Simulation summary

Task: estimate the CHGNet 0.3.0 (machine-learned potential) result for Ga3NO3 (R-3m, rhombohedral) (+2% uniaxial strain along [11-20]).
Answer: E(ε) − E(0) 1.957 meV atom⁻¹ and uniaxial stress σ (positive in tension) 3.009 GPa

Task: estimate the GW (G0W0 from PBEsol) result for Al2As2GaSb (Imm2, orthorhombic).
Answer: calculated energy band gap 1.56 eV